With DFT-r2SCAN, we obtain for the (001) face of ZrMn₂Fe₆ [No. 141] a surface energy of 2.12 J/m2.

With DFT-r2SCAN, we obtain for the (012) face of pyroxene-type BiGaO₃ a surface energy of 0.65 J/m2.

Calculations on the (110) surface of MnFe2Ru [P4/mmm] with DFT-r2SCAN yield a surface energy of 2.49 J/m2.

With DFT-r2SCAN, we obtain for the (001) surface of MgCrAs [P4/nmm] a surface energy of 0.76 J/m2.

With DFT-r2SCAN, we obtain for the (101̄0) face of Li₆LaAs₃ [No. 157] a surface energy of 0.55 J/m2.

Calculations on the (02-21) surface of CeBi3Ir4O14 [R-3m] with DFT-r2SCAN yield a surface energy of 1.16 J/m2.

Calculations on the (103̄) face of NbVSe₆ [No. 6] with r²SCAN+rVV10 (remark: perhaps lowered by a distortion) yield a surface energy of 0.25 J/m2.

Calculations on the (202̄1) face of NiAs-type MnO [No. 194] with r²SCAN+U yield a surface energy of 1.13 J/m2.

Calculations on the (111) face of Pd₂TiIn [No. 225] with DFT-r2SCAN yield a surface energy of 1.61 J/m2.

With DFT-r2SCAN, we obtain for the (001) surface of allabogdanite (Fe2P) [Pnma] a surface energy of 1.89 J/m2.

With r²SCAN+rVV10, we obtain for the (100) face of Al₂SiTe [No. 122] a surface energy of 0.91 J/m2.

With r²SCAN+rVV10, we obtain for the (11-20) surface of ZnInSbTe [R3m] a surface energy of 0.46 J/m2.

Calculations on the (112) face of AgAlO₂ [No. 122] with DFT-r2SCAN yield a surface energy of 1.50 J/m2.

Calculations on the (130) face of BiNi₂MoO₄NF₂ [No. 8] with r²SCAN+rVV10 yield a surface energy of 0.87 J/m2.

Calculations on the (112̄0) face of HfTi₂ [No. 191] with DFT-r2SCAN yield a surface energy of 2.11 J/m2.

With r²SCAN+rVV10, we obtain for the (101) face of Mg₂BiI [No. 122] (remark: may be polar) a surface energy of 0.43 J/m2.